(112̄0) RbMgRhCl₆ surface in P312, d_slab = 6.2 Å by r²SCAN -> VBM depth below vacuum 7.2 eV
H2Cd2O3, neutral O vacancy (6-fold site) in a sheet, 28-atom cell by HSE06 -> VBM depth below vacuum 2.3 eV
GaAl2As3 in Pmn21, (100) surface, 6.0 Å film by TASK -> VBM depth below vacuum 5.6 eV
(010) MgHgZnTe₃ surface in Cm, d_slab = 8.9 Å by BEEF-vdW -> VBM depth below vacuum 5.6 eV
CaO (quicklime) in P6₃/mmc, (0001) surface, d_slab = 9.5 Å by PBEsol -> VBM depth below vacuum 4.5 eV
RbKBrI in P4/mmm, (110) surface, 10.4 Å film by LDA -> VBM depth below vacuum 6.0 eV
KCoCl₃, slab model of the (101̄0) surface, thickness t ≈ 12 Å (ordered-cell indices), Cs substitution at the outermost K sites by HSE06 -> VBM depth below vacuum 5.9 eV
Cs2SnCl6 in P-3m1, (10-10) surface, 18.7 Å film by HISS -> VBM depth below vacuum 7.8 eV
Mg3SSe2 in Immm, (100) surface, 7.6 Å film by HSE06 -> VBM depth below vacuum 5.7 eV
(100) CaBi₂F₈ surface in I4/mmm, d_slab = 8.4 Å by PBEsol -> VBM depth below vacuum 8.2 eV
(001) scheelite-type potassium pertechnetate surface, d_slab = 12.6 Å by LDA -> VBM depth below vacuum 7.7 eV
CaSbO4 in P-1, (110) surface, 11.4 Å film by r²SCAN -> VBM depth below vacuum 6.5 eV
ZnSe (zinc(II) selenide) in R3m, (112̄0) surface, d_slab = 6.0 Å by PBEsol -> VBM depth below vacuum 5.8 eV [observed: ZnSe (phase not stated): ionisation energy 6.82 eV (photothreshold)]
(101̄0) hexagonal sodium phosphide surface, d_slab = 4.3 Å by LDA -> VBM depth below vacuum 2.5 eV
(112̄0) CsAcS₂ surface in R3m, d_slab = 8.8 Å by r²SCAN -> VBM depth below vacuum 4.2 eV
(100) ordered Mg₀.₄Zn₀.₆Te surface in I4̄m2, d_slab = 6.6 Å by PBEsol -> VBM depth below vacuum 5.2 eV
MgTe (magnesium telluride) in R3̄m, 2D sheet, 2-layer stack by HSE06+D3 -> VBM depth below vacuum 6.3 eV
LiAlH4 in I41/a, (001) surface, 5.2 Å film by HSEsol -> VBM depth below vacuum 7.2 eV
Hf2TiS5Se, sheet by HSEsol -> VBM depth below vacuum 6.6 eV
ordered Hf₀.₇₅Ti₀.₂₅SSe, 2D sheet by optB88-vdW -> VBM depth below vacuum 6.0 eV
(100) Cs₂PbCl₂At₂ surface in I4/mmm, d_slab = 5.7 Å by HSEsol -> VBM depth below vacuum 5.9 eV
ordered Hf₀.₅Zr₀.₅S₀.₅Se₁.₅, neutral Vac_Zr in a sheet, 48-atom supercell by PBEsol (remark: doubtful) -> VBM depth below vacuum 5.7 eV
NaLi2LaP2 in P-3m1, (11-20) surface, 6.4 Å film by r²SCAN -> VBM depth below vacuum 3.9 eV
(110) AcSCl surface in F4̄3m, d_slab = 12.3 Å by r²SCAN -> VBM depth below vacuum 5.1 eV